HSEsol gives NiCu4Al2 [Cm] a density of states within about 0.2 eV of the Fermi level of 0.245 states/eV per atom.
PBEsol gives a (010) slab of MgLa2Pt2Al3 [Cm] (10.8 Å film) a work function of 3.71 eV.
r2SCAN gives a neutral O monovacancy (V_O) (site 5 of 8) in Mg5Zn3O8 [Pm] (32-atom cell, from the pure elements) a formation energy of 7.46 eV.
r2SCAN predicts that Pd7SnSb2 [I4/mmm] has a density of states within about 0.4 eV of the Fermi level of 0.353 states/eV per atom.